Simulation summary

- CsZnScTe3 (Cmcm), (152) surface: r2SCAN meta-GGA surface energy per unit area 0.31 J m-2
- Sc6Pd7Al16 (R3m): r2SCAN meta-GGA net magnetic moment μ 0.00 μB per atom
- Ag7MnHfV7F48 (C2/m): r2SCANh (remark: the magnetic order is undecided) maximum local moment m_max 4.22 μB, magnetisation μ0M 0.06 T
- Th3As5S (Pmmn): r2SCAN meta-GGA net magnetic moment μ 0.00 μB per atom
- Ni2Pd4AgAu3 (C2/m): r2SCAN meta-GGA (remark: the magnetic order is undecided) maximum local moment m_max 1.17 μB, magnetisation μ0M 0.22 T, absolute DOS spin polarization at EF 42 %, energy advantage of parallel spin alignment over the best alternative arrangement 4 meV per magnetic atom
- RbFeSe2 (C2/c): HSE06 hybrid DFT calculated Eg^dir 2.30 eV, calculated electronic band gap Eg with SOC included 2.04 eV
- Ba4Sc6O13 (Iba2): r2SCAN meta-GGA B0 109 GPa
- TaNb2N3 (P-62m): r2SCAN meta-GGA shear modulus 238 GPa, Young's modulus E 580 GPa
- Fe5GeSi2 (Cmcm), (110) surface: r2SCAN meta-GGA work function Φ 4.93 eV
- LaRhAsO (P4/nmm): r2SCAN meta-GGA shear modulus 44 GPa, Young's modulus E 115 GPa
- Li2MgSn2Se4 (R3m): r2SCAN+rVV10 B0 52 GPa
- TiSn6O8 (I-4): r2SCAN+rVV10 shear modulus 18 GPa, Young's modulus E 44 GPa